Computed values

Q: What does TPSSh give for ordered Mg0.75Cd0.25F2 (Immm) (remark: doubtful: it includes the strain energy of another functional's geometry)?
A: The energy of mixing ΔE_mix (reference states: MgF2 and CdF2, both in space group P42/mnm) is 28.14 meV per atom.